Compound  Space group  System  Functional  Remark  Result
Au2 Cu3 Pt1  C2/m, No. 12  -  SOGGA  -  electronic density of states near the Fermi level (within about 0.4 eV) 0.319 states/eV per atom
Sc2Zr2Ag  I4/mmm  (110) surface, 9.0 Å film  DFT-LDA  -  theoretical band gap 0.0 eV
Bi1 La1 Y1  P4/nmm, No. 129  (100) surface plane, 4.6 Å thick film  r2SCAN+SOC  -  theoretical band gap 0.0 eV
Fe1 Ir2 Pt1  -  thin film exposing the (100) face, slab thickness of about 8 Å  DFT-LDA  -  work function Φ 5.4 eV
Ga1 Ni1 Zr1  P-62m, No. 189  (10-10) surface plane, 5.9 Å thick film  HSE06 hybrid DFT  -  electronic density of states near the Fermi level (within about 0.2 eV) 0.658 states/eV per atom
Al2 Ga2 N2 P1 Sb1  Amm2, No. 38  -  r2SCAN meta-GGA  -  cell parameter a 3.532 Å; lattice parameter b 7.213 Å; c 10.44 Å; density ρ 4.674 g/cc; ⟨dNN⟩ 2.098 Å; mean separation ⟨d⟩ between gallium and its 2 closest neighbors 2.062 Å
Al1 In2 Sc5  I4/mmm, No. 139  (100) surface plane, 6.7 Å thick film  HISS  doubtful: it includes the strain energy of another functional's geometry  surface energy γ 1.2 J m-2
Pb7SnSe8  P-1  neutral Pb vacancy (site 2 of 4), 32-atom cell, from the pure elements  vdW-DF2  doubtful: it includes the strain energy of another functional's geometry  defect formation energy 1.9 eV
Ba3Ni2O6  I4/mmm  (101) surface, 7.6 Å film  DFT (PBEsol)  -  electronic density of states near the Fermi level (within about 0.2 eV) 0.461 states/eV per atom; spin polarization near EF 2.01 %; highest spin magnetic moment among all atomic sites 0.754 μB
F6 Mn1 Sr1  R-3m, No. 166  (11-20) surface plane, 3.6 Å thick film  HSE06 hybrid DFT  -  valence band maximum below the vacuum level 10.5 eV
B2 Bi1 Hf3  P63/mmc, No. 194  neutral Bi-site vacancy, periodic cell with 36 atoms  r2SCAN+SOC  -  electronic density of states near the Fermi level (within about 0.4 eV) 0.361 states/eV per atom
Se6 Ti2 V1  C2/m, No. 12  -  DFT-LDA  -  total magnetic moment per atom 0.0 Bohr magnetons per atom